tetragonal Ga₂Mn₂YC (space group P4/mmm) was studied in PBEsol+DMFT, where its largest long-lived d-shell local moment in the paramagnetic state equals 1.335 Bohr magnetons, its largest instantaneous d-electron local moment equals 2.349 Bohr magnetons and its quasiparticle mass renormalization equals 2.800.
Within PBEsol+DMFT, rhombohedral Mo₂Ta₅ (space group R3̄m) is found to have a largest long-lived d-shell local moment in the paramagnetic state of 0.088 Bohr magnetons, a largest instantaneous d-electron local moment of 1.719 Bohr magnetons and a quasiparticle mass renormalization of 1.024.
A15 Fe (space group Pm3̄n) (+1.2% equibiaxial strain in (001)) was studied in PBEsol+DMFT, where its largest long-lived d-shell local moment in the paramagnetic state equals 1.949 Bohr magnetons and its largest instantaneous d-electron local moment equals 2.458 Bohr magnetons.
Within PBEsol+DMFT, trigonal Fe₂Si (space group P3̄m1) (+1% equibiaxial strain in (0001)) is found to have a largest long-lived d-shell local moment in the paramagnetic state of 2.308 Bohr magnetons and a largest instantaneous d-electron local moment of 2.578 Bohr magnetons.
Within PBEsol+DMFT, trigonal Ti₂WS₅Te (space group P3m1) is found to have a largest long-lived d-shell local moment in the paramagnetic state of 0.253 Bohr magnetons, a largest instantaneous d-electron local moment of 1.560 Bohr magnetons and a quasiparticle mass renormalization of 1.158.
hexagonal MoAs (space group P6̄m2) (using the MoP cell parameters) was studied in PBEsol+DMFT, where its largest long-lived d-shell local moment in the paramagnetic state equals 0.082 Bohr magnetons, its largest instantaneous d-electron local moment equals 1.721 Bohr magnetons and its quasiparticle mass renormalization equals 1.108.
monoclinic Nb₂MgO₆ (space group C2/m) was studied in PBEsol+DMFT, where its largest long-lived d-shell local moment in the paramagnetic state equals 0.020 Bohr magnetons and its largest instantaneous d-electron local moment equals 1.370 Bohr magnetons.
Within PBEsol+DMFT, monoclinic TiHfS₆ (space group Pm) is found to have a largest long-lived d-shell local moment in the paramagnetic state of 0.038 Bohr magnetons and a largest instantaneous d-electron local moment of 1.444 Bohr magnetons.
orthorhombic RuGe₂ (space group Pnnm) was studied in PBEsol+DMFT, where its largest long-lived d-shell local moment in the paramagnetic state equals 0.060 Bohr magnetons, its largest instantaneous d-electron local moment equals 1.440 Bohr magnetons and its quasiparticle mass renormalization equals 1.145.
Within PBEsol+DMFT, trigonal ZnNiBaF₆ (space group P312) is found to have a largest long-lived d-shell local moment in the paramagnetic state of 1.933 Bohr magnetons and a largest instantaneous d-electron local moment of 1.949 Bohr magnetons.
Within PBEsol+DMFT, hexagonal FeGe is found to have a largest long-lived d-shell local moment in the paramagnetic state of 1.189 Bohr magnetons, a largest instantaneous d-electron local moment of 2.013 Bohr magnetons and a quasiparticle mass renormalization of 2.934.
Within PBEsol+DMFT, orthorhombic PdPtNi₂V₂ (space group Pmm2) is found to have a largest long-lived d-shell local moment in the paramagnetic state of 0.377 Bohr magnetons, a largest instantaneous d-electron local moment of 1.968 Bohr magnetons and a quasiparticle mass renormalization of 1.426.